Computed values

MACE-MPA-0 (machine-learned potential) gives the titanium aluminum nitride Ti4AlN5 (space group R-3m, rhombohedral) (remark: without LO-TO splitting) a highest optical phonon frequency at Γ of 712 cm-1.
PET-MAD-S 1.6 (machine-learned potential) predicts that AgNaCl2 (space group R-3m) has an E_form of -1.37 eV atom⁻¹.